{"formula": "BaNi2Sn2O7", "sg": "I4/mmm", "xc": "DFT (LDA)", "remark": "not the ground state; doubtful", "volume [Å³ per atom]": 11.8}
{"formula": "V4CrNi", "sg": "P4/mmm", "xc": "DFT-HSE06", "lowest optical phonon at the zone centre (negative if imaginary) [cm⁻¹]": 75.14}
{"formula": "CsIrSe2", "sg": "P63/mmc", "case": "lattice fixed to that of CsIrS2", "xc": "B3LYP", "computed band gap [eV]": 2.37}
{"formula": "Mo4W5", "sg": "P-3m1", "xc": "DFT-HSE06", "formation energy [eV per atom]": -0.01}